Calculated properties

crystal	space group	system	functional	remark	result
gaseous Ru(CO)(PMe3)	-	name: carbonyl(trimethylphosphine)ruthenium	binary-encounter-Bethe (BEB) theory on Hartree-Fock orbitals with an ωB97M-V threshold	not checked against measurements; Hartree-Fock's electronic state may differ from DFT's; a ground state's spin is unsure	electron-impact TICS at 50 eV 21.6 Å²; electron-impact TICS at 70 eV 22.6 Å²; electron-impact TICS at 100 eV 22.0 Å²; electron-impact TICS at 200 eV 17.5 Å²; electron-impact TICS at 500 eV 10.3 Å²; electron-impact TICS at 1000 eV 6.25 Å²
macedonite (lead titanium oxide)	-	H replacing O, at the 1b Wyckoff position with 1 Ti nearest neighbours, average distance 1.76 Å	DD-RSH-CAM	this method missed its lab check	(+/0) donor level above the valence band 2.33 eV; donor ionization energy (+/0) 1.55 eV
H2O2 on F- and NH-terminated β-Si3N4(0001) (6.0 and 6.0 per nm², respectively)	-	intact molecule, surface coverage 0.67 nm^-2	r2SCAN+rVV10	-	net QTAIM charge of the adsorbate 0.02 e; adsorbate-induced shift of the vacuum level -0.21 eV
subsurface interstitial O under the Ru/Si-terminated CsCl-type RuSi(110) surface	-	1.4 O/nm², most stable site at depth ≤ 2.15 Å	rev-vdW-DF2	-	maximum host-atom displacement 1.02 Å; deformation energy E_def of the host lattice 2.33 eV
isolated Sr⁰–Hf⁰ atom pair	-	most stable electronic state found, E = 0 for the dissociated atoms	scalar-relativistic ωB97M-V	not checked against measurements; lacks spin-orbit coupling, which matters here	interaction energy at a separation of 1.8 Å 10.08 eV; interaction energy at a separation of 2 Å 4.909 eV; interaction energy at a separation of 2.2 Å 2.665 eV; interaction energy at a separation of 2.4 Å 1.669 eV; interaction energy at a separation of 2.6 Å 0.842 eV; interaction energy at a separation of 2.8 Å 0.431 eV
elementary step CH2C(N)NH2* → CH2C(N)NH* + H* at the Ni/Si-terminated (111) surface of NiSi	-	-	rev-vdW-DF2	this method missed its lab check; the surface itself rearranges	activation barrier relative to the adsorbed reactant 1.10 eV
reaction Ti(N(CH3)2)(NH3)(Cp)* → Ti(NH3)(Cp)* + N(CH3)2* on N/Ti-terminated TiN(100)	-	-	optB88-vdW//rev-vdW-DF2	the same calculation in rev-vdW-DF2 missed its lab check; a lower path, on which other bonds change too, may exist	activation barrier relative to the adsorbed reactant 1.38 eV
elementary step AlH3F* + TiF3* → TiHF3* + AlH2F* on the Al-terminated (110) surface of γ-TiAl	-	-	RPBE//rev-vdW-DF2	a bond is so stretched that an adsorbate may be little more than its pieces; may include the slab's own magnetism; the barrier may be far too high, as the path may not begin at the reactant's lowest pose; the path may not begin at the reactant's pose	barrier height from the separately adsorbed reactants 0.66 eV
wurtzite aluminium nitride	P63mc, #186	N self-interstitial, charge 0, spin 1/2, about Cs symmetry, nucleus: N with 4 Al at 1.86 to 1.91 Å, 2.8 Å from the atom with the most spin, mean of 2 alike	HSE06	-	spin-up minus spin-down p occupation in the atom's PAW sphere 0.011 electrons
third transition state in the aqueous cleavage of the Si-O bond of SiF2-O in the ring SiF2O(SiH2O)2 (a cluster model of strained SiO2) by F⁻	-	3 further explicit waters, etchant at 1 mol/L, associative path; at this point: Si-O breaks and 3 H transfers	ωB97M-V/SMD//B3LYP-D4	-	WBI of the Si–O bond to the leaving group 0.45; q_IAO(central Si) 1.91 e; charge of the departing O atom in the intrinsic atomic orbital basis -0.99 e
F on O's site in amorphous In-Zn oxide (In:Zn = 1:1)	-	at an O site originally bonded to Zn at 1.96 Å, In at 2.09 Å, In at 2.14 Å, Zn at 2.22 Å, Fermi level at the conduction band minimum, against ½F2 and ½O2	HSE06	a learned potential made the glass; not checked against measurements; one site in one model; includes a lasting rearrangement of the glass	defect formation energy, q = -1 0.97 eV
vanadium on Hf's site in free-standing monolayer 1T-HfS2	-	-	r2SCAN+rVV10	not checked against measurements	formation energy when neutral (from bcc V and hcp Hf) 2.95 eV
NbSi2	P6222	randomly placed Si vacancies, 3.2 per 100 lattice sites, or 5% of the Si sites	PBEsol	-	root mean square deviation (RMSD) of atomic positions from the lattice sites 0.04 Å; largest principal strain against the perfect crystal at equal volume (in any cell, uncertain by up to 2 points) 0.1 %
bare Si0.5Ge0.5(100), with buckled dimers (p(2×2))	-	surface Ge atom (bonded to 2 Si and Ge; level with the surface's top heavy atom; one of 2 alike)	HSE06 ΔSCF on r2SCAN+rVV10 geometries	one random arrangement of the alloy; a 3p hole stands in for the 3d one	vacuum-referenced Ge 3d5/2 core-level binding energy calibrated against one experimental peak 33.45 eV; Ge 3d5/2 relative binding energy (substrate line set to zero) -0.49 eV
cubic gallium(III) arsenide	-	complex of a H interstitial defect and C replacing As, charge 0, C3v symmetry, local vibrational mode: the 3rd highest of 4, 2-fold degenerate	r2SCAN	-	deuterium isotopic shift Δν in the harmonic approximation (D substituted for the defect H) -78.1 cm-1; harmonic H/D frequency ratio with the defect's H replaced by D 1.163; harmonic isotopic shift Δν relative to ¹²C on ¹³C labeling of the defect's C atom -16.4 cm-1
Re	P63/mmc	Ni on Re's site	r2SCAN	not checked against measurements	impurity formation energy of Ni with μ_Ni = E_bulk(Ni) 0.02 eV
CHCHCHCHCO + O → CCHCHCHCO + OH reaction with all species adsorbed on Co(0001)	-	-	r2SCAN+rVV10//rev-vdW-DF2	not checked against measurements; its magnetic state may differ from rev-vdW-DF2's	surface reaction energy ΔE, each adsorbate in its own cell 0.07 eV
amorphous HfO2 with 6.7 OH per nm²	-	reaction C5H13O2Si* + H2O → C5H14O3Si + H* at a full inhibitor layer of trimethoxy(propyl)silane (bound by Si(nPr)(OMe)3 + H* → SiC5H13O2* + CH4O; 2.5 per nm²), 1.19 nm² cell, gas at 10 Pa	transition-state theory on HSE06-D3(BJ)//r2SCAN+rVV10	r2SCAN+rVV10 missed its lab check on layers' densities and losses; a higher saddle may lie on the way; one patch of a glass that a learned potential made; with estimated vibrations	log10 of the rate constant from the adsorbed state in s⁻¹ at 250 °C -1.3
F-43m SiGe with [N_Si] = 1.5×10²¹ cm⁻³ (6.25% of Si sites)	-	non-SOC calculation, ordered alloy host at its undoped r2SCAN lattice constants, periodic neutral impurity array	TASK on r2SCAN geometries	not checked against measurements	E_V(doped) − E_V(undoped) with the host cores aligned -0.115 eV; valence-band-edge spectral weight after doping 88 %; N-projected weight of the valence-band edge 3.8 %
pristine surface of amorphous InGaZnO4	-	C atom (bonded to 3 H and N; C-N 1.47 Å) of intact adsorbed Sn(NMe2)4, surface concentration Γ = 0.86 nm⁻²	r2SCAN ΔSCF on r2SCAN+rVV10 geometries	its lab check passed, but had no case like this; one small patch, and a learned potential made the glass	C 1s XPS binding energy referred to the vacuum level of the surface before adsorption and calibrated to a single measured peak 291.67 eV
cubic tantalum monocarbide	Fm-3m, #225	Au replacing C	optB86b-vdW on r2SCAN geometries	not checked against measurements	dissolution energy of Au with bulk Au and diamond as reference states 5.35 eV
OH-terminated amorphous Al2O3 (7.2 OH nm⁻²)	-	bis(tert-butylimido)bis(dimethylamido)molybdenum adsorbed, 2.22 nm² supercell, gas pressure 10 Pa	transition-state theory on rev-vdW-DF2//r2SCAN+rVV10	not checked against measurements; includes a surface proton's move; one patch of a glass that a learned potential made; the slab has a lower form	log10 θ_mol,eq (fractional, non-reactive) at 250 °C -8.4
gas-phase reaction Sn(NHMe)4 → Sn(NHMe)3 + NHMe	-	-	a collision-limit estimate on r2SCAN-D4//PBE0-D3(BJ)	not checked against measurements	upper bound on log10(k∞/s⁻¹) at 200 °C -4.9; upper bound on log10(k∞/s⁻¹) at 300 °C -0.7; upper bound on log10(k∞/s⁻¹) at 400 °C 2.3
stepped H-covered Si(001)-(2×1) with SB steps of the nonrebonded type	-	reaction Si3H8(g) + H* → Si2H5* + SiH4(g) (exchange with a surface group; the molecule's Si atom gives one of its own H atoms to the leaving group, and takes the surface's) at a surface Si atom at a step's edge, surface supercell of 4.73 nm²	ωB97M-V//r2SCAN+rVV10	not checked against measurements	barrier height referenced to the adsorbed state 1.61 eV; ΔE‡ measured from the infinitely separated reactants 1.12 eV; backward barrier from the adsorbed products 1.66 eV; overall barrier height, largest energy difference between any state and a later, higher one, counting desorption 1.61 eV
Al2O3 on In3GaZn2O8 (both amorphous)	-	O atom (bonded to 1 H at 0.98 Å, 1 Zn at 1.95 Å and 1 In at 2.15 Å; bonded to the added H; 1.5 Å into the amorphous In3GaZn2O8 from the interface) at an O vacancy with added 2 H (charge +3; spin moment 1 μB; 1.9 Å into the amorphous In3GaZn2O8 from the interface) in a stack	r2SCAN ΔSCF on HSE06 geometries	atoms' shifts narrowly missed their lab check; one small model of the interface; the mean of any spin-split line; includes a wider rearrangement of the stack; the passivant doesn't stay bonded at the defect	O 1s BE shift vs. the same atom without the defect 2.32 eV
gas-phase reaction SiH3(NC4H8) → SiH2 + pyrrolidine	-	NC4H8: pyrrolidino	ωB97M(2)//PBE0-D3(BJ)	not checked against measurements	enthalpy of reaction at 298 K 279.7 kJ mol⁻¹
dissociative electron attachment to gas-phase TiH3Cl yielding TiH3⁻ + Cl	-	-	B2GP-PLYP-D3(BJ)//ωB97X-D3(BJ)	not checked against measurements	thermochemical threshold at 0 K 3.41 eV
CH3CHC(O)CHCCHCHCH* → CH3CHC(O)CHCCHCHC* + H* on Ru(0001)	-	-	harmonic transition-state theory on RPBE//rev-vdW-DF2	-	decadic logarithm of the forward rate coefficient in s⁻¹ at 200 °C 11.0; decadic logarithm of the forward rate coefficient in s⁻¹ at 300 °C 11.4; decadic logarithm of the forward rate coefficient in s⁻¹ at 400 °C 11.7; log10 of the reverse rate constant in s⁻¹ at 300 °C, per site at unit coverages 8.4
calcium- and germanium-codoped wurtzite GaN, with 25% and 25% of cation sites occupied, respectively	-	zero pressure, one Ga24Ca12Ge12N48 SQS	HSE06	this method missed its lab check	computed band gap E_g (counting any defect levels) 1.91 eV
amorphous ternary oxide containing indium and gallium in a mole ratio of 3 to 1	-	O atom (neighbours In at 2.13 Å (which has 5 O), In at 2.16 Å (6 O), In at 2.22 Å (5 O), In at 2.31 Å (6 O)), defect-free, melt-quenched sample 3	r2SCAN	not checked against measurements; a learned potential made the glass	initial-state O 1s core-level binding energy shift relative to the O average in the defect-free film 0.52 eV
platinum (111) surface, bare before adsorption, with 1.2 × 10¹⁴ O atoms/cm² adsorbed	-	reaction O(g) → O(surface), cell area 0.80 nm²	RPBE//r2SCAN+rVV10	r2SCAN+rVV10 missed its lab check; r2SCAN+rVV10's magnetism here may be an artefact	mean energy of reaction for building up this coverage from zero -3.70 eV
Hf(NEt2)4 adsorbed on bare β-Mo2N(001)	-	intact molecule, surface coverage 0.69 nm^-2	r2SCAN+rVV10	the surface is metastable, as it has a lower form	largest change in d(C–H) from the free to the adsorbed molecule 0.025 Å